Simulation summary

At the DFT (PBEsol) level, a neutral W monovacancy in ordered W0.5Mo0.5C (Pmm2) (32-atom host supercell, chemical potentials taken from the elemental phases) shows a formation energy of 6.61 eV. According to r2SCAN+D3(BJ), a neutral Se vacancy (site 5 of 6) in WMo3S2Se6 (Cm) (24-atom cell, from the pure elements) has a formation energy of 3.23 eV.